First-principles data

compound, symmetry, method, result
K₂Li₄AsSb, #25, HISS, volume 25 Å³/atom
SnPb₄Se₂Te₃, #160, PET-MAD-S 1.6 (machine-learned potential), formation energy -0.5 eV/atom
InAl2As2Bi, Pm, PBEsol, calculated band gap 0.0 eV
L10 PtPd, P4/mmm, SOGGA, formation energy 0.0 eV/atom